Compound & Space group & System & Functional & Remark & Result \\
\hline
β-Ga2O3 & C2/m & Sn on Ga's site, octahedral Ga site, charge +1, no free-carrier scattering, averaged over directions & PBEsol (partly with r2SCAN force constants) + T-matrix and Boltzmann transport & the same calculation in r2SCAN missed its lab check on dopants that give free carriers; the defect's scattering is probably a little low & number density of defects degrading the 300 K lattice thermal conductivity by 10% 1.8e+20 cm^-3 \\
bare Ru(0001) versus amorphous SiO2 with 4.1 OH per nm² & - & initial uptake of MoCl5 after the inhibitor acetic acid (100 Pa; a layer with a one-molecule gap in each cell wherever it stays), precursor at 10 Pa & transition-state theory on r2SCAN+rVV10 (no better than guessing on published processes) & this method missed its lab check on sticking probabilities; first steps on ideal surfaces, not a film's selectivity; one patch of a glass that a learned potential made; the slab has a lower form; this approach missed its lab check on selectivity; uptake on Ru(0001) is rough & base-10 logarithm of the uptake rate on Ru(0001) relative to SiO2 at 250 °C 6.4 \\
hydroxylated monoclinic ZrO2(-111), with 4.5 bridging OH per nm² & - & reaction HfI4 → HfI3* + I*, 1.33 nm² cell, gas at 10 Pa & transition-state theory on rev-vdW-DF2//r2SCAN+rVV10 & this method missed its lab check on sticking probabilities & base-10 logarithm of the reverse rate coefficient in s⁻¹ at 250 °C 8.6 \\
zinc-blende SiGe & F-43m & P on Si's site next to interstitial H, an ordered alloy, charge 0, C3v symmetry & PBEsol at r2SCAN's lattice & may depend on the cell's size and k-points & P-H bond distance at the defect site 1.534 Å \\
a-InGaZnO4 (cooling rate 3 K/ps) & - & In atom (bonded to 5 O; 3.98 Å from the defect) at an O vacancy (charge 0; the missing O was bonded to 2 In, 1 Ga and 1 Zn; nearest metals Zn at 1.5 Å, In at 1.9 Å, Ga at 2.1 Å, In at 3.0 Å and Ga at 3.6 Å) & LAK on r2SCAN geometries & such values missed their lab check, which had only other elements; a learned potential made the glass; includes a lasting rearrangement of the glass & C_Q(¹¹⁵In) 335 MHz \\
H/Si(100)-(2×1) (1 H per dimer atom, then H → F at 0.8 nm⁻²) & - & recoil ejection of F from the surface, kick along the outward normal to the F atom, which has 1 F-Si bond to the surface and is outermost, 1.18 nm² cell at 0 K & PBEsol on r2SCAN geometries & the same calculation in r2SCAN missed its lab check on differences between elements' cohesive energies & unrelaxed removal energy of neutral F (all atoms fixed) 6.19 eV \\
bare TiN(100) & - & Zr atom (bonded to 4 Cl, and to N of the surface) of intact adsorbed ZrCl4, coverage 0.86 per nm² & r2SCAN+rVV10 & - & Zr-Cl bond distance 2.49 Å; Zr–N(surf) bond length 2.07 Å; height relative to the topmost heavy atom of the surface before adsorption 2.2 Å \\
the gas-phase dissociative ionization e⁻ + Fe(CO)4(NH3) → Fe(CO)3(NH3) + CO⁺ + 2 e⁻ & - & - & PBE0-D3(BJ)//ωB97X-D3(BJ) & not checked against measurements; the double hybrid and the other functionals disagree & minimum energy thermochemically required for the reaction at 0 K 15.09 eV \\
β-Si3N4(0001) with 6.0 Si-H and 6.0 NH per nm² & - & HfCl4 adsorbed, 1.50 nm² cell & transition-state theory on optB88-vdW//r2SCAN+rVV10 & not checked against measurements & activation energy of non-dissociative desorption at 250 °C (Arrhenius) 0.63 eV; base-10 logarithm of the rate constant for desorption of the intact molecule in s⁻¹ at 150 °C 8.8; base-10 logarithm of the rate constant for desorption of the intact molecule in s⁻¹ at 250 °C 10.3; base-10 logarithm of the rate constant for desorption of the intact molecule in s⁻¹ at 350 °C 11.2; base-10 logarithm of the rate constant for desorption of the intact molecule in s⁻¹ at 450 °C 11.9 \\
the reaction Al(CH3CH(CH2)CH3)3Br* → Al(CH3CH(CH2)CH3)2Br* + CH3CH(CH2)CH3* on Al/Sc-terminated Al3Sc(111) & - & - & rev-vdW-DF2 & this method missed its lab check & ETS − EIS, with the adsorbed reactant as initial state 0.59 eV \\
gas-phase reaction GeH3(OEt) → GeH2 + EtOH & - & - & r2SCAN-D4//PBE0-D3(BJ) & not checked against measurements & ΔrH(298 K) 187.8 kJ mol⁻¹ \\
Ta diffusion along the Σ9 (221)[1-10] symmetric tilt grain boundary in fcc Cu & - & - & GGA-PBEsol & the same calculation in r2SCAN missed its lab check; may depend on the cell's width & Em(Ta_i) along [1-10], interstitial or interstitialcy 0.72 eV; Em(Ta_i) along [11-4], interstitial or interstitialcy 1.08 eV \\
bare RuAl (110) substrate & - & C atom (bonded to 2 H and 2 C; C-C 1.48 to 1.52 Å) of intact adsorbed Ru(EtCp)2, coverage 1.00 per nm² & r2SCAN on r2SCAN+rVV10 geometries & partly dissociated, with a bond stretched by over 18%; at best metastable, as a reacted form is lower & net Bader charge of the carbon atom in the ground state 0.04 e; QTAIM charge of C in the presence of the core hole, including the hole's charge -1.08 e; Bader electrons gained by the adsorbate upon core-hole creation (overestimates the charge transfer) 0.69 \\
O interstitial in a metal–insulator–metal stack of amorphous HfO2 with W(110) electrodes & - & 2.2 Å from the electrode's outer plane at interface 2, 8.8×10¹³ per cm² & GGA-PBEsol & one site in one model; includes another atom's leaving its site; includes a wider rearrangement of the stack; another form of the defect shifts it differently; only its sign was checked against measurements & shift in electron barrier height (positive if the EWF increases) 0.10 eV \\
cubic Y2O3 & Ia-3 & Cl on O's site & r²SCAN & this charge state isn't settled & closest chlorine–yttrium distance, charge state 0 2.53 Å; displacement of Cl from the lattice site in charge state 0 0.36 Å \\
gas-phase dissociation AlH2(nBu) → AlH(nBu) + H & - & - & CCSD(T)//ωB97X-D3(BJ) & not checked against measurements & 0 K bond dissociation energy 3.62 eV \\
Sn on S's site in free-standing monolayer SnS (puckered) & - & - & rev-vdW-DF2 & an unsure charge correction; such values missed their lab check & (-1/-2) level relative to the valence band maximum 1.49 eV; (-1/-2) level's depth below the conduction band minimum 0.01 eV; vacuum-aligned ε(-1/-2) -3.30 eV \\
[MoCl5(H2O)](aq) & - & octahedral, doublet & B3LYP-D4/C-PCM with no outer waters & - & shortest Mo–Cl bond distance 2.277 Å; longest bonded Mo–Cl distance 2.348 Å; Mo–OH2 bond length 2.193 Å \\
H interstitial in amorphous In-Ga-Zn-O (In:Ga:Zn = 2:1:2) & - & mean over samples & HSE06 (relaxed in HSE06) & a learned potential made the glass; not checked against measurements; the RPA puts such levels lower in energy & depth of the (+1/-1) level below the conduction band edge with each charge state at its most stable site and only the hydride counted at -1 -1.03 eV \\
octafluorocyclobutane adsorbed on bare NiAl(110) & - & coverage 1.08 per nm², intact & r2SCAN+rVV10 & - & deformation energy of the surface 0.00 eV; adsorbate deformation energy 0.01 eV; interaction term of the adsorption energy, with adsorbate and surface in their deformed geometries -0.33 eV; Ec^nl contribution to E_ads -0.26 eV \\
wurtzite AlN with 4.17% B and 4.17% La on the cation sublattice & - & stress-free, one quasi-random Al44B2La2N48 cell & r2SCAN+rVV10 & this method missed its lab check & ε∞ (E ⊥ c) 4.49; out-of-plane optical dielectric constant (parallel to c) 4.64 \\
gaseous Al(SiMe3)Cl2 & - & name: dichloro(trimethylsilyl)aluminium & ωB97M-V//ωB97X-D3(BJ) & - & fraction of the orbital vacated by vertical ionization not spanned by the occupied free-atom shells 5 %; root-mean-square radius of the orbital emptied on vertical ionisation 2.2 Å \\
Ru(0001), with a full layer of H in fcc hollows & - & reaction Ru(EtCp)2 → Ru(EtCp)* + EtCp* (Ru(EtCp)2 = bis(ethylcyclopentadienyl)ruthenium), 1.01 nm² cell & optB88-vdW//r2SCAN+rVV10 & not checked against measurements & energy of the adsorbed products relative to the separated reactants -0.20 eV \\
bare Mo(110) & - & Mo atom (in ClMo; bonded to Cl, and to 4 Mo of the surface) of reacted MoCl5 (split into ClMo (on Mo) and 4 × Cl (on Mo)), coverage 0.89 per nm² & r2SCAN on r2SCAN+rVV10 geometries & other products may be lower & net Bader charge of the molybdenum atom in the ground state 0.49 e; QTAIM charge of Mo in the presence of the core hole, including the hole's charge 0.08 e; Bader electrons gained by the adsorbate upon core-hole creation (overestimates the charge transfer) 1.35 \\
the reaction CH2C* → CHC* + H* on Al/Rh-terminated RhAl(110) & - & - & optB88-vdW//rev-vdW-DF2 & the same calculation in rev-vdW-DF2 missed its lab check & ETS − EIS, with the adsorbed reactant as initial state 1.05 eV \\
gas-phase dissociative ionization e⁻ + GaCp → Ga⁺ + Cp + 2 e⁻ & - & - & r2SCAN-D4//ωB97X-D3(BJ) & not checked against measurements & minimum energy thermochemically required for the reaction at 0 K 9.74 eV \\
tetragonal (P42/nmc) HfO2 with Fe on 6.25% of the cation sites and compensating vacancies on 1.56% of the O sites & - & stress-free, one quasi-random Hf30Fe2O63 cell & r2SCAN+rVV10 & not checked against measurements; the tetragonal cell is distorted, and is tetragonal only on average & shortest edge length of the pseudo-cubic unit cell 5.055 Å; intermediate pseudocubic lattice parameter 5.070 Å; length of the longest pseudocubic cell edge 5.164 Å \\
perovskite SrTiO3 with 3 Ba for Sr in 4 formula units & - & lowest arrangement found, (001) film at -3% biaxial strain, space group P4mm & r2SCAN+rVV10 & not checked against measurements; for one orientation of the dopants & strain energy relative to the unstrained cell 76.2 meV per formula unit; mean in-plane stress σ∥ (tension positive) -7.6 GPa \\
gas-phase reaction GeCl3(NiPr2) → GeHCl3 + iPrN=CMe2 & - & - & transition-state theory on ωB97M(2)//PBE0-D3(BJ) & not checked against measurements & log10(k∞/s⁻¹) at 200 °C -16.8; log10(k∞/s⁻¹) at 300 °C -11.5; log10(k∞/s⁻¹) at 400 °C -7.8 \\
normal-density amorphous SiO2 generated by bond switching & - & reaction Si-O + H2O → Si-OH + H-O of one molecule with one Si-O bond, at one 1.62 Å bond picked for a low transition state, with the attacked Si bonded to 4 O, and the leaving O to 2 Si at an angle of 122° to the bond, with the molecule beside it, before it reacts & r2SCAN+rVV10 & the glass is a bond-switching model & Si(attacked)–O(leaving) distance 1.65 Å; internuclear distance r between the attacked silicon and the oxygen of the attacking molecule 2.03 Å; separation between the incoming molecule's O and the transferred H 0.98 Å; internuclear distance r from the migrating H to the leaving-group O 2.13 Å \\
cubic In2O3 & - & Si–O defect pair (Si_In–O_i), charge 0, spin 1/2, on the In site with 6 O at a mean 2.19 Å, about C1 symmetry, nucleus: O with 4 In at 2.14 to 2.28 Å, 2.6 Å from the atom with the most spin & HSE & this charge is never the stable one & ¹⁷O isotropic hyperfine coupling constant -8.52 MHz; electron–nuclear dipolar coupling constant T for ¹⁷O (A∥ = A_iso + 2T) -5.20 MHz; ¹⁷O NQCC 2.06 MHz; ηQ 0.40; net spin within the atom's Voronoi cell 0.027 electrons; s contribution to the site's PAW-sphere spin magnetisation 0.001 electrons \\
B-doped wurtzite AlN with B on 4.17% of cation sites & - & stress-free, one quasi-random Al46B2N48 cell & GGA-PBEsol & - & clamped static relative permittivity perpendicular to the c axis 8.45; κ33 (static, fixed strain) 9.94 \\